compound & case & functional & remark & electronic adsorption energy ΔE$_{ads}$, exothermic negative [eV] \\
\hline
H$_{2}$O$_{2}$ on the bare In$_{0.5}$Ga$_{0.5}$As(110) surface & associative (non-dissociative) adsorption at 0.69 nm⁻² & ωB97M-V//r2SCAN+rVV10 & the same calculation in r2SCAN+rVV10 missed its lab check; the alloy is an ordered stand-in; at best metastable, as a reacted form is lower in r2SCAN+rVV10 & -0.83 \\